When trigonal titanium hafnium nitride (Ti$_{5}$HfN$_{6}$) (P$\bar{3}$m1, #164) is calculated with DFT-LDA, the density of states within about 0.4 eV of the Fermi level is 0.399 states/eV per atom. We ran r²SCAN+SOC on tetragonal Y$_{8}$Si$_{5}$C (I$\bar{4}$, #82) and found that its density of states within about 0.4 eV of the Fermi level is 0.340 states/eV per atom. When monoclinic intermetallic Ni$_{3}$Cu$_{2}$Ga (P2/m, #10) is calculated with DFT (PBEsol), the density of states within about 0.4 eV of the Fermi level is 0.718 states/eV per atom. We ran WC on monoclinic intermetallic SrCaPt$_{2}$Ga (C2, #5) and found that its density of states within about 0.4 eV of the Fermi level is 0.427 states/eV per atom. When tetragonal intermetallic IrCo$_{2}$Al$_{2}$Ga (I4/mmm, #139) is calculated with r2SCAN meta-GGA, the density of states within about 0.4 eV of the Fermi level is 0.306 states/eV per atom, the spin polarisation near the Fermi level is 35.18 %, the highest zone-centre vibration of the computed cell is 398.5 cm⁻¹, the largest spin moment on one atom is 0.543 μB and the energy of mixing from IrCo2Al3 and IrCo2Ga3 in the P4/mmm structure is 13.39 meV/atom. When Au4In7Pd (P-43m) is calculated with DFT (PBEsol), the density of states within about 0.4 eV of the Fermi level is 0.411 states/eV per atom. When tetragonal intermetallic V$_{2}$NbRu (P4/mmm, #123) is calculated with HSE06 hybrid DFT, the density of states within about 0.4 eV of the Fermi level is 0.435 states/eV per atom and the highest zone-centre vibration of the computed cell is 321.4 cm⁻¹. When orthorhombic intermetallic NbW$_{4}$Mo (Amm2, #38) is calculated with DFT-LDA, the density of states within about 0.4 eV of the Fermi level is 0.462 states/eV per atom. We ran DFT (PBEsol) on tetragonal intermetallic MnAl$_{2}$ (P4/mmm, #123) and found that its density of states within about 0.4 eV of the Fermi level is 0.644 states/eV per atom, its spin polarisation near the Fermi level is 1.66 %, its highest zone-centre vibration of the computed cell is 425.9 cm⁻¹ and its largest spin moment on one atom is 1.347 μB. We ran DFT (PBEsol) on monoclinic intermetallic Ir$_{3}$RhCu (Cm, #8) and found that its density of states within about 0.4 eV of the Fermi level is 0.979 states/eV per atom, its shear modulus (Hill average) is 165.2 GPa, its Young's modulus (Hill average) is 423.0 GPa, its highest zone-centre vibration of the computed cell is 224.2 cm⁻¹, its Poisson's ratio (Hill average) is 0.280 and its longitudinal speed of sound in a polycrystal is 5.436 km/s. We ran vdW-DF-cx on monoclinic Pt$_{2}$WSnS$_{4}$Se$_{4}$ (C2/m, #12) and found that its density of states within about 0.4 eV of the Fermi level is 0.297 states/eV per atom. We ran HSE06+D3(BJ) on monoclinic Ga$_{5}$AlN$_{3}$P$_{3}$ (Cm, #8) and found that its density of states within about 0.4 eV of the Fermi level is 0.042 states/eV per atom and its energy of mixing from Al2NP and Ga2NP in the R3m structure is 16.18 meV/atom. When NbSi2 (P21/m) is calculated with r2SCAN meta-GGA, the density of states within about 0.4 eV of the Fermi level is 0.364 states/eV per atom. When trigonal VW$_{3}$Si$_{2}$C$_{6}$ (P3m1, #156) (at 10 GPa) is calculated with HSE06 hybrid DFT, the density of states within about 0.4 eV of the Fermi level is 0.337 states/eV per atom. We ran HSE12 on Pd4Te (P-421c) and found that its density of states within about 0.4 eV of the Fermi level is 0.284 states/eV per atom. When tetragonal intermetallic Pt$_{2}$Pd$_{3}$Cu (P4/mmm, #123) is calculated with vdW-DF3-opt1, the density of states within about 0.4 eV of the Fermi level is 1.353 states/eV per atom. When YScAg3 (Cmcm) is calculated with r²SCAN+D3(BJ)-ATM+SOC, the density of states within about 0.4 eV of the Fermi level is 0.616 states/eV per atom and the energy of mixing from Sc2Ag3 and Y2Ag3 in the I4/mmm structure is 14.48 meV/atom. When cubic intermetallic AuInPd (F$\bar{4}$3m, #216) is calculated with HSE06 hybrid DFT, the density of states within about 0.4 eV of the Fermi level is 0.363 states/eV per atom and the highest zone-centre vibration of the computed cell is 163.0 cm⁻¹. We ran rSCAN on trigonal intermetallic Hf$_{2}$TiIr$_{9}$ (P$\bar{3}$m1, #164) and found that its density of states within about 0.4 eV of the Fermi level is 0.681 states/eV per atom. When rhombohedral intermetallic W$_{3}$Ta (R$\bar{3}$m, #166) (in the W$_{3}$Fe lattice) is calculated with vdW-DF, the density of states within about 0.4 eV of the Fermi level is 0.374 states/eV per atom. We ran r²SCAN+SOC on Ta2NbV3Mn6 (Cmmm) (+3% biaxial strain in the (010) plane, other dimensions held) and found that its density of states within about 0.4 eV of the Fermi level is 0.383 states/eV per atom. We ran DFT (PBEsol) on tetragonal gadolinium hafnium oxide (Gd$_{3}$HfO) (P$\bar{4}$m2, #115) and found that its density of states within about 0.4 eV of the Fermi level is 1.023 states/eV per atom, its shear modulus (Hill average) is 43.68 GPa, its Young's modulus (Hill average) is 111.2 GPa, its elastic constant C11 is 124.0 GPa, its elastic constant C12 is 59.96 GPa and its elastic constant C13 is 60.55 GPa. When monoclinic magnesium niobium oxide (Mg$_{2}$NbO$_{3}$) (C2/m, #12) is calculated with HSE06 hybrid DFT (remark: doubtful: a missing or small moment may come from starting with too little spin, or none), the density of states within about 0.4 eV of the Fermi level is 0.127 states/eV per atom. We ran vdW-DF-cx on tetragonal zirconium titanium nitride (ZrTi$_{5}$N$_{6}$) (P4/mmm, #123) and found that its density of states within about 0.4 eV of the Fermi level is 0.412 states/eV per atom.